DFT results

## CoPt(11-20) surface [R3m], 6.7 Å thick
r2SCAN+rVV10 results
net magnetization: 1.20 Bohr magnetons per atom

## Y2AgGa9 [P4/mmm], neutral interstitial hydrogen, 24-atom host supercell
PBEsol results
density of states N(E) averaged over approximately E_F ± 0.4 eV: 0.329 states/eV per atom

## Ca2Pt6Pd2P [Cm]
HSE06 results
density of states N(E) averaged over approximately E_F ± 0.4 eV: 0.363 states/eV per atom

## diyttrium triselenide (Y2Se3) [C2/c]
HSE06 results
lattice parameter a: 7.195 Å
cell parameter along the b axis: 12.09 Å
c: 7.027 Å
density: 4.786 g/cm³
avg. NN distance r_NN: 2.820 Å
β angle of the conventional unit cell: 109.7 degrees
experiment: Y2Se3 (Fddd): density 5.13 g/cm³